DFT results

Task: estimate the Meep, on r²SCAN with the gap of HSE06 result for bridgmanite (MgSiO₃).
Answer: efficiency of a flat lens's zone at 365 nm 33.3 %

Q: What does Meep, on r²SCAN with the gap of HSE06 give for Sc3GaO6 [Ia-3]?
A: The efficiency of a flat lens's zone at 365 nm is 60.2 %.

Q: What does Meep, on r²SCAN with the gap of HSE06 give for Ra3Si6O9N4 [P3]?
A: The efficiency of a flat lens's zone at 365 nm is 36 %.

Q: What does Meep, on r²SCAN with the gap of HSE06 give for Ca4ZrN4 [P-1]?
A: The efficiency of a flat lens's zone at 365 nm is 24.5 %.

Q: What does Meep, on r²SCAN with the gap of HSE06 give for kesterite Cu₂ZnSiTe₄?
A: The efficiency of a flat lens's zone at 365 nm is 11.2 %.

Q: What does Meep, on r²SCAN with the gap of HSE06 give for the magnesium zinc sulfide Mg₂ZnS₃ [#9]?
A: The efficiency of a flat lens's zone at 365 nm is 74.7 %.

Task: estimate the Meep, on r²SCAN+rVV10 with the gap of HSE06 result for wurtzite GaAs [P63mc].
Answer: efficiency of a flat lens's zone at 365 nm 11.4 %

Task: estimate the Meep, on r²SCAN with the gap of HSE06 result for La₂Si₃O₉ [#176].
Answer: efficiency of a flat lens's zone at 365 nm 30.3 %

Task: estimate the Meep, on r²SCAN with the gap of HSE06 result for Sc2(TeO3)3 [P21/c] (gap: HSE06, wavelength: 365, pitch: 164, height: 229).
Answer: efficiency of a flat lens's zone at 365 nm 50.2 %

Q: What does Meep, on r²SCAN with the gap of HSE06 give for double perovskite Sr₂ScTaO₆ [#14]?
A: The efficiency of a flat lens's zone at 365 nm is 63.6 %.

Q: What does Meep, on r²SCAN with the gap of HSE06 give for Sc₂GeO₅ [#15]?
A: The efficiency of a flat lens's zone at 365 nm is 45.7 %.